reaction Ru(acac)2(CO)2(g) + 5 H2(g) → Ru(s) + 6 CO(g) + 6 CH4(g), acac: acetylacetonate by optB88-vdW//rev-vdW-DF2 (remark: this method missed its lab check, putting depositions too far uphill) → reaction energy (electronic) 2.01 eV, Gibbs reaction energy at 200 °C, all gases at 1 bar each -2.64 eV, Gibbs reaction energy at 300 °C, all gases at 1 bar each -3.63 eV, Gibbs reaction energy at 400 °C, all gases at 1 bar each -4.59 eV